At the DFT-PBEsol level, Fe2 Mn3 Ni1 (C2/m) (remark: not the ground state; doubtful) shows a theoretical band gap of 0.00 eV.
At the rev-vdW-DF2 level, HfAgGa (P-6m2) shows a theoretical band gap of 0.00 eV.